Calculated properties

formula; space group; system; functional; remark; result
gallium zinc oxide (amorphous, 1 Ga per 2 Zn); -; "Zn atom (with a share of the trapped electrons; neighbours O at 1.96, 2.06 and 2.15 Å; nearest metal Ga at 2.43 Å; 6.21 Å from the defect) at interstitial H (charge -1; as a hydroxyl; nearest metals Ga at 2.3 Å, Zn at 2.4 Å, Zn at 2.6 Å, Zn at 2.7 Å and Zn at 3.0 Å)"; DFT-r2SCAN; "such values missed their lab check; a learned potential made the glass; metals trap two of the electrons, and in HSE06 such forms are almost never as stable as charge +1; includes a lasting rearrangement of the glass"; "quadrupole coupling C_Q of ⁶⁷Zn 25.9 MHz; field-gradient asymmetry η 0.49"
Ge-I; -; C on a lattice site next to O at an interstitial site, at the measured lattice, charge 0, Cs symmetry, atom: the defect's O, with 2 Ge as neighbours; DFT-r2SCAN; -; bond angle Ge-O-Ge 140 degrees
single osmium atom on the (111) face of palladium; -; -; RPBE; "the same calculation in r2SCAN+rVV10 missed its lab check on metal adatoms; functionals disagree on its spin; the slab's magnetism may be an artefact"; adsorption energy from the free atom (negative if bound) -4.026 eV
a shorted capacitor of wurtzite Al0.67Sc0.33N (0001) on Mo(110) and under Ti-ended TiN(111); -; 8 cation planes thick, ordered alloy with zigzag chains of the rarer cation, bcc Mo and rock-salt TiN strained to fit the film, abrupt single-domain model, polarized toward the top interface; r2SCAN+rVV10; "not checked against measurements; the top electrode is strained by up to 5.6%"; "out-of-plane zero-field polarization of the structure in the film's middle (counted from the layered hexagonal structure) 110.9 μC/cm²; electric displacement field in the film's middle 112.8 μC/cm²; out-of-plane strain in the film's middle (relative to the bulk at the same in-plane lattice) 0.6 %"
a-SiO2 with an areal fluorine density of 4.1×10¹⁴ cm⁻²; -; ligand transfer F* + SiCl3(CH3) → Cl* + SiFCl2(CH3), which hands Cl to a top Si atom (originally bonded to 3 O and 1 F), A = 1.45 nm² per surface cell; ωB97M-V//r2SCAN+rVV10 with a CCSD(T) cluster correction; "r2SCAN+rVV10 missed its lab check on barriers; one patch of a glass that a learned potential made; the surface is metastable, as it has a lower form"; "activation barrier (from the adsorbed state) 2.18 eV; transition-state energy (relative to the separated reactants) 1.65 eV; reverse barrier (from the adsorbed products) 1.88 eV; overall barrier (largest rise from any state to a later one, desorption included) 2.18 eV"
Si0.5Ge0.5(100)-(2×1) with its dimer atoms each bearing one Cl; -; "etch step H(g) → H (on the site's own Ge), with the surface's Ge-Si and Ge-Cl parted, and Si-Cl formed (the first reaction of H• near the Ge-Si back bond of (*Si)GeCl3; once the site has reacted with 2 Cl2), Ge site with initial d(Ge–Cl) = 2.17, 2.17, 2.17 Å and d(Ge–Si) = 2.52 Å, 1.22 nm² supercell"; r2SCAN+rVV10; "includes the strain of a crowded layer; one random arrangement of the alloy"; "zero-point correction to the activation barrier (from the adsorbed state) 0.02 eV; zero-point correction to the transition-state energy (relative to the separated reactants) 0.05 eV; zero-point correction to the adsorption energy before reaction 0.03 eV"
gas-phase dissociative ionization e⁻ + HfH(NMe2)2 → HfH(NMe2) + NMe2⁺ (rearranged) + 2 e⁻; -; -; B2GP-PLYP-D3(BJ)//ωB97X-D3(BJ); "not checked against measurements; the spin-orbit correction may lower a closed shell slightly too much"; thermochemical threshold energy at 0 K 9.81 eV
gallium zinc oxide (amorphous, 1 Ga per 1 Zn); -; "Ga atom (neighbours O at 1.83, 1.85, 1.85 and 1.92 Å; nearest metal Zn at 2.71 Å; 7.12 Å from the defect) at an O vacancy holding one H (charge 0; as H on metal; the missing O was bonded to 2 Ga and 1 Zn; nearest metals Ga at 1.9 Å, Ga at 2.0 Å, Zn at 3.4 Å, Ga at 3.7 Å and Ga at 3.7 Å)"; DFT-r2SCAN; "not checked against measurements; a learned potential made the glass; this method's Ga and In couplings were 30 to 70% too small in two measured radicals; the isotropic part lacks core polarization; this form is never the stable one in HSE06"; "isotropic ⁶⁹Ga hyperfine coupling 33.9 MHz; principal ⁶⁹Ga hyperfine value (smallest in size) 32.1 MHz; principal ⁶⁹Ga hyperfine value (middle in size) 32.6 MHz; principal ⁶⁹Ga hyperfine value (largest in size) 37.0 MHz"
monoclinic HfO2; P21/c, #14; S substituting for O next to an O self-interstitial, charge-state-specific ground-state geometry; DFT-HSE06; not checked against measurements; "change in formation energy at a hydrostatic volume change of -1.5% (charge -2, Fermi level at the valence band top) 190 meV; change in formation energy at a hydrostatic volume change of +1.5% (charge -2, Fermi level at the valence band top) -146 meV; change in formation energy at -2% biaxial strain in the (001) plane (charge -2, Fermi level at the valence band top) 524 meV; change in formation energy at +2% biaxial strain in the (001) plane (charge -2, Fermi level at the valence band top) -381 meV; change in formation energy at -1% strain under uniaxial stress along [100] (charge -2, Fermi level at the valence band top) 67 meV; change in formation energy at +1% strain under uniaxial stress along [100] (charge -2, Fermi level at the valence band top) -64 meV"
amorphous InGaZnO4 (cooled at 3 K/ps); -; "Ga atom (bonded to 4 O; 1.83 Å from the defect) at an O vacancy with one H 4.4 Å away (charge +1; as H on metal; the missing O was bonded to 2 Ga and 1 Zn; the metals nearest to the vacant site are Ga at 1.8 Å, Ga at 2.0 Å, Zn at 2.7 Å, Zn at 2.9 Å and Zn at 3.2 Å)"; HSE06 on r2SCAN geometries; "such values missed their lab check; a learned potential made the glass"; quadrupole coupling C_Q of ⁷¹Ga 27.6 MHz
ordered Ga0.75Al0.25P; P-43m, #215; Y substituting for Al, ordered alloy; DFT-r2SCAN; -; Bader charge of the Y atom (defect charge 0) 1.83 e
bare Ag(111) substrate; -; ordered monolayer of the carboxylic acid C12H24O2 (R-COOH → RCOO* + ½ H2, R = undecyl), surface density 3.97 molecules per nm², 2 in each cell; BEEF-vdW on rev-vdW-DF2 geometries; not checked against measurements; "reaction energy per molecule (from the uncoated surface and the gas, negative if favourable) -0.56 eV; work function of the uncoated surface 4.64 eV"